DFT (PBEsol) gives orthorhombic Nb₂WSi₆ [C222] an atomic volume of 14 Å3/atom.
DFT (PBEsol) predicts that NiAs-type ScTe has a DOS within ~0.4 eV of EF of 0.788 states/eV per atom.
evGW@r2SCAN gives Cd4Al6O12S [I-43m] a calculated maximum bandgap in the neighbourhood of the Fermi energy of 5.567 eV and a calculated occupied-unoccupied gap of 5.567 eV.
SOGGA predicts that cubic Ta₃Ni [Pm-3n] has an atomic volume of 16 Å3/atom.
r2SCAN+D3(BJ) predicts that an arsenic dopant on a tellurium site (site 5 of 5) in trigonal Zr₄SnSe₅Te₅ [P3m1] (1 out of 15) has a ΔE_sub of 1.3 eV.
DFT (PBEsol) gives a palladium dopant on a rhodium site (site 1 of 3) in tetragonal Sr₂Rh₄AgSb₃ [P-4m2] (1 out of 16) a ΔE_sub of 0.1 eV.
DFT (PBEsol) gives a scandium dopant on a strontium site in rhombohedral Sr₂RuRhO₆ [R-3] (1 out of 6) a ΔE_sub of -1.0 eV.
OFR2 predicts that a neutral Pt vacancy (5-fold site) in Sr2Pt3AuGe4 [P-4m2] (30-atom cell) has a DOS within ~0.4 eV of EF of 0.443 states/eV per atom.
WC gives Ag2SO3 [P21/c] a calculated smallest valence-to-conduction band gap at the same k-point of 2.470 eV. Measurements on it find an optical gap of 3.31 eV (powder, UV-vis diffuse reflectance).
rMGGAC predicts that cubic PdAl₂(110) surface [Fm-3m] (d_slab = 18.7 Å) has a DOS within ~0.2 eV of EF of 0.357 states/eV per atom.
DFT (PBEsol) predicts that a neutral manganese-on-iron antisite in cubic MnZnFe₄O₈ [F-43m] (28-atom supercell, referenced to the pure elements) has a ΔEf of -1.1 eV.
r2SCAN meta-GGA gives a neutral V-on-Ti antisite in BaTiV2O8 [C2/m] (48-atom cell, from the pure elements) a ΔEf of 2.4 eV.
BLYP gives tetragonal TiMnO₄(100) surface [I-4m2] (d_slab = 7.4 Å) an electron affinity χ of 5.6 eV.
HSE06 hybrid DFT predicts that tetragonal Cs₂AgBiCl₆ [I4/m] has a conduction-band effective mass of 0.39 mₑ.
r2SCAN+D3(BJ) gives orthorhombic Sr₂Zn₂BiAsF₂ [Imma] (remark: doubtful: it includes the strain energy of another functional's geometry) a mixing energy relative to SrZnBiF and SrZnAsF in the P4/nmm structure of 18.60 meV per atom.
HSE12 predicts that an iridium dopant on a germanium site (10-fold site) in orthorhombic Nb₅Ge₃ [Fmmm] (1 out of 12) has a DOS within ~0.4 eV of EF of 0.303 states/eV per atom.
HSE06 hybrid DFT gives tetragonal Co₃LiGa₂ [P4/mmm] a calculated band gap of 0.0 eV.
EAM (force field) predicts that tetragonal TaW₅Au₂ [P-4m2] has a GH of 112.8 GPa, an aggregate Young's modulus Y (VRH) of 300.8 GPa, a frequency of the highest optical mode at Γ in the computed cell of 257.9 cm⁻¹, a mixing energy relative to W₃Au and Ta₃Au in the Pm-3n structure of -5.940 meV per atom, a Poisson's ratio νH in the Hill approximation of 0.333 and a longitudinal wave velocity of the polycrystalline aggregate of 5.015 km s⁻¹.
HSE06 hybrid DFT gives a (0001) film of TaNi3 (about 13 Å thick, with Fe for the outermost Ni) a net magnetization of 0.5 μB per atom.
r2SCAN meta-GGA predicts that triclinic Cd₄Hg₃Te₇ [P1] has an a of 4.649 Å, a lattice parameter b of 10.37 Å and a lattice constant c of 11.37 Å.
HSE06 hybrid DFT gives neutral copper in an interstitial position in monoclinic In₃Ga₂P₄As [Cm] (30-atom supercell, referenced to the pure elements) (remark: doubtful: it includes the strain energy of another functional's geometry) a ΔEf of 2.0 eV.
AM05 predicts that chalcopyrite ZnSnN₂(110) surface (d_slab = 8.4 Å) has a calculated smallest valence-to-conduction band gap at the same k-point of 0.644 eV.
MACE-MPA-0+D3(BJ) (machine-learned potential) predicts that a neutral Sc interstitial in Sc3GaAl4N8 [Cm] (32-atom cell, from the pure elements) has a ΔEf of 3.4 eV.
DFT (PBEsol) predicts that a germanium dopant on an indium site in cubic UNi₄In [F-43m] (1 out of 4) has a DOS within ~0.4 eV of EF of 1.515 states/eV per atom and a highest spin moment of any atom of 0.652 μ_B.
HISS gives a tellurium dopant on a selenium site (site 2 of 4) in 4Hc-TaSe₂ (1 out of 24) a DOS within ~0.4 eV of EF of 0.531 states/eV per atom.
r2SCAN meta-GGA predicts that tetragonal Sn₂HgS₃(001) surface [I4/mmm] (d_slab = 17.7 Å) has a surface energy γ of 0.2 J/m^2.
DFT-LDA predicts that orthorhombic MgScGaSe₄ [P222] has a vt (polycrystal) of 1.561 km s⁻¹ and an elastic Debye temperature θD of 177.4 K.
r2SCAN meta-GGA gives the neutral titanium vacancy (site 3 of 3) in monoclinic Ti₅Sn₂ [C2/m] (28-atom supercell, Sn-rich conditions) a ΔEf of 1.5 eV.
M05-2X gives the neutral oxygen vacancy (next to 3 Mg and 3 Ni) in trigonal Mg₂NiO₃ [P-3m1] (54-atom supercell) a calculated maximum bandgap in the neighbourhood of the Fermi energy of 3.820 eV, a calculated occupied-unoccupied gap of 0.000 eV, a M_tot per cell of 16 μ_B and a highest spin moment of any atom of 1.766 μ_B.
r2SCAN+rVV10 predicts that orthorhombic IrPdCoNiSi₂ [Pmm2] has a DOS within ~0.4 eV of EF of 0.664 states/eV per atom and a mixing energy relative to IrPdNi₂Si₂ and IrPdCo₂Si₂ in the P4mm structure of 13.46 meV per atom.
DFT-LDA predicts that a bromine dopant on a selenium site (site 2 of 3) in trigonal ordered InSe₀.₅S₀.₅ [P3m1] (1 out of 9) (remark: doubtful: it includes the strain energy of another functional's geometry) has a ΔE_sub of 0.5 eV.
DFT (PBEsol) gives trigonal Sc₄TiMnNi₆ [P-3m1] a calculated density of 6.263 g cm⁻³, an average nearest-neighbour interatomic distance of 2.566 Å, an a of 4.981 Å, a lattice constant c of 7.831 Å, an average nearest-neighbor distance around Mn (CN = 6) of 2.450 Å and an average nearest-neighbor distance around Ti (CN = 6) of 2.449 Å.